First-principles data

r2SCAN+rVV10 run on methyl-functionalized amorphous SiO2 (model of SiOCH) with 2.8 Si-CH3/nm² and 1.4 OH/nm², reaction O-H* + MoCp2H2 → O-MoH(C5H5)2* + H2 (MoCp2H2 = bis(cyclopentadienyl)dihydridomolybdenum), 1.45 nm² surface unit cell (remark: this method missed its lab check on barriers; one patch of a glass that a learned potential made; the slab may have a lower form) finished: energy barrier with respect to the adsorbed state = 1.96 eV, TS energy relative to separated reactants = 1.07 eV
r2SCAN+rVV10 run on Si0.5Ge0.5(100)-(2×1), with one H on each dimer atom, reaction Ge-H* + HfCl4 → Ge-HfCl3* + HCl, 1.22 nm² cell (remark: this method missed its lab check on barriers; one random arrangement of the alloy) finished: energy barrier with respect to the adsorbed state = 1.45 eV, TS energy relative to separated reactants = 0.94 eV
r2SCAN+rVV10 run on Si(100)-(2×1) passivated with one H per dimer atom (two per dimer), etch step (*Si)SiH3 + H(g) → *Si• + SiH4(g) (H• breaking the last Si-Si back bond; once the site has reacted with 2 H2), surface unit cell of 1.18 nm² (remark: this method missed its lab check on barriers; no saddle was found; semilocal DFT tends to lower or remove radicals' barriers) finished: transition-state energy relative to the initial state of the path = 0.00 eV, maximum energy climb along the path through desorption, from any state to a later one = 0.25 eV
optB88-vdW//r2SCAN+rVV10 run on amorphous Al2O3 with 7.2×10¹⁴ OH/cm², reaction C4H12NOSi* + H2 → C4H13NOSi + H* at a full inhibitor layer of bis(dimethylamino)dimethylsilane (bound by SiMe2(NMe2)2 + H* → SiC4H12N* + C2H7N; 1.8 per nm²), 1.11 nm² surface unit cell (remark: r2SCAN+rVV10 missed its lab check on layers' densities and losses; an unconfirmed saddle; one patch of a glass that a learned potential made; the slab has a lower form) finished: energy barrier with respect to the adsorbed state = 1.96 eV, TS energy relative to separated reactants = 1.85 eV